Compound	Space group	Method	Remark	Result
SrAg$_2$C$_2$O$_6$	P$\bar{3}$	r²SCAN+rVV10	elastically unstable	elastic constant C$_{15}$ -1.1 GPa
C12H10F3N3O	P-1	r²SCAN+rVV10	-	elastic constant C$_{45}$ -1.0 GPa; elastic constant C$_{46}$ 0.5 GPa; elastic constant C$_{56}$ -0.7 GPa
3R-MoTe$_2$	-	r²SCAN+rVV10	-	elastic constant C$_{11}$ 128 GPa; elastic constant C$_{12}$ 33.5 GPa; elastic constant C$_{13}$ 14.0 GPa; elastic constant C$_{33}$ 38.4 GPa; elastic constant C$_{44}$ 15.4 GPa; elastic constant C$_{14}$ 3.5 GPa
Cu$_5$Y	F$\bar{4}$3m	DFT-r2SCAN	-	elastic constant C$_{11}$ 173 GPa; elastic constant C$_{12}$ 94.9 GPa; elastic constant C$_{44}$ 34.0 GPa
C26H20B2Cl2N4O4	P-1	r²SCAN+rVV10	-	elastic constant C$_{44}$ 3.4 GPa; elastic constant C$_{55}$ 13.6 GPa; elastic constant C$_{66}$ 4.4 GPa; elastic constant C$_{14}$ 0.7 GPa; elastic constant C$_{15}$ 5.9 GPa; elastic constant C$_{16}$ -5.4 GPa
KTlC$_4$N$_4$	I4$_1$/a	DFT-r2SCAN	-	elastic constant C$_{16}$ 1.1 GPa
Cu2InTe2S	Cc	r²SCAN+rVV10	-	elastic constant C$_{44}$ 13.7 GPa; elastic constant C$_{55}$ 17.0 GPa; elastic constant C$_{66}$ 20.9 GPa; elastic constant C$_{15}$ 7.3 GPa; elastic constant C$_{25}$ -7.1 GPa; elastic constant C$_{35}$ 0.4 GPa
YRuAl11	C2/m	DFT-r2SCAN	-	elastic constant C$_{46}$ -9.9 GPa
V$_5$P$_4$	I4/m	DFT-r2SCAN	-	elastic constant C$_{16}$ 11.9 GPa
PdMgTe	F$\bar{4}$3m	DFT-r2SCAN	-	elastic constant C$_{11}$ 106 GPa; elastic constant C$_{12}$ 71.7 GPa; elastic constant C$_{44}$ 30.6 GPa
Ir$_2$Fe	C2/m	DFT-r2SCAN	-	elastic constant C$_{46}$ 11.8 GPa
C$_2$H$_6$NI$_2$	P$\bar{1}$	r²SCAN+rVV10	-	elastic constant C$_{45}$ -2.5 GPa; elastic constant C$_{46}$ -4.4 GPa; elastic constant C$_{56}$ 5.2 GPa
Sn$_2$FeLa$_6$S$_{14}$	P3	DFT-r2SCAN	-	elastic constant C$_{15}$ -0.5 GPa
La2MgZn6	P-3m1	DFT-r2SCAN	-	elastic constant C$_{11}$ 75.8 GPa; elastic constant C$_{12}$ 45.8 GPa; elastic constant C$_{13}$ 51.1 GPa; elastic constant C$_{33}$ 97.6 GPa; elastic constant C$_{44}$ 26.9 GPa; elastic constant C$_{14}$ 17.8 GPa
Al$_3$Au$_3$La	Pmmn	DFT-r2SCAN	-	elastic constant C$_{44}$ 22.9 GPa; elastic constant C$_{55}$ 28.5 GPa; elastic constant C$_{66}$ 67.1 GPa
La3YGe2C	Immm	DFT-r2SCAN	-	elastic constant C$_{11}$ 147 GPa; elastic constant C$_{12}$ 24.3 GPa; elastic constant C$_{13}$ 37.4 GPa; elastic constant C$_{22}$ 121 GPa; elastic constant C$_{23}$ 30.3 GPa; elastic constant C$_{33}$ 128 GPa
Sr2PdCu	R3m	r²SCAN+rVV10	-	elastic constant C$_{11}$ 64.7 GPa; elastic constant C$_{12}$ 30.7 GPa; elastic constant C$_{13}$ 11.0 GPa; elastic constant C$_{33}$ 34.0 GPa; elastic constant C$_{44}$ 6.0 GPa; elastic constant C$_{14}$ 2.3 GPa
Y4Ni3MnO12	P-1	r²SCAN+U	-	elastic constant C$_{24}$ -1.5 GPa; elastic constant C$_{25}$ -5.7 GPa; elastic constant C$_{26}$ 0.0 GPa; elastic constant C$_{34}$ -0.9 GPa; elastic constant C$_{35}$ 9.8 GPa; elastic constant C$_{36}$ 0.0 GPa
CsU2O6	Imma	r²SCAN+U	-	elastic constant C$_{11}$ 134 GPa; elastic constant C$_{12}$ 37.6 GPa; elastic constant C$_{13}$ 45.9 GPa; elastic constant C$_{22}$ 145 GPa; elastic constant C$_{23}$ 56.6 GPa; elastic constant C$_{33}$ 122 GPa
AgVO$_3$·H$_2$O	Pnma	r²SCAN+rVV10	-	elastic constant C$_{11}$ 27.0 GPa; elastic constant C$_{12}$ 30.2 GPa; elastic constant C$_{13}$ 11.2 GPa; elastic constant C$_{22}$ 122 GPa; elastic constant C$_{23}$ 20.2 GPa; elastic constant C$_{33}$ 47.9 GPa
C$_6$H$_4$BF$_3$O$_2$	P$\bar{1}$	r²SCAN+rVV10	-	elastic constant C$_{24}$ -0.4 GPa; elastic constant C$_{25}$ -2.0 GPa; elastic constant C$_{26}$ -5.4 GPa; elastic constant C$_{34}$ 0.3 GPa; elastic constant C$_{35}$ 17.4 GPa; elastic constant C$_{36}$ -3.4 GPa
LaTeCl	P4/nmm	r²SCAN+rVV10	-	elastic constant C$_{11}$ 95.5 GPa; elastic constant C$_{12}$ 48.8 GPa; elastic constant C$_{13}$ 41.2 GPa; elastic constant C$_{33}$ 109 GPa; elastic constant C$_{44}$ 28.9 GPa; elastic constant C$_{66}$ 45.2 GPa
In$_3$Te$_4$	P$\bar{4}$3m	r²SCAN+rVV10	-	elastic constant C$_{11}$ 23.1 GPa; elastic constant C$_{12}$ 17.9 GPa; elastic constant C$_{44}$ 2.6 GPa
MnGeOSe	P4/nmm	r²SCAN+rVV10	elastically unstable	elastic constant C$_{11}$ 67.6 GPa; elastic constant C$_{12}$ 29.4 GPa; elastic constant C$_{13}$ 36.2 GPa; elastic constant C$_{33}$ 75.0 GPa; elastic constant C$_{44}$ -12.1 GPa; elastic constant C$_{66}$ 27.2 GPa